Simulation summary

According to HSE06, zinc-site indium (InZn) (site 1 of 3) in Zn<sub>3</sub>Hg<sub>2</sub>CdS<sub>6</sub> in P3m1 (1 in 12) (remark: doubtful) has a substitutional energy of 1.32 eV.

At the PBEsol level, tin-site indium (InSn) in SnCuAg<sub>2</sub>S<sub>4</sub> in I-4 (1 in 4) shows a substitutional energy of 0.18 eV.